Simulation summary

Q: What does EAM (force field) give for W₂Cu₅Pt₇Au₂ (I4̄2m)?
A: The elastic modulus C44 is 86.85 GPa, the polycrystalline Poisson's ratio ν (Hill average) is 0.383, the longitudinal wave velocity of the polycrystalline aggregate is 4.017 km s⁻¹, the aggregate shear-wave velocity VS is 1.748 km s⁻¹ and the Debye temperature from elastic constants is 242.0 K.

Task: estimate the r2SCAN result for Ga₅P₂As₂Sb (C2).
Answer: formation energy per atom -0.41 eV atom⁻¹

Task: estimate the LDA result for KLaHfTiO₆ (F4̄3m).
Answer: volume 12.4 Å³/atom

Task: estimate the PET-MAD-S 1.6 (machine-learned potential) result for HgGaAlSe3Te (P1).
Answer: formation energy per atom -0.64 eV atom⁻¹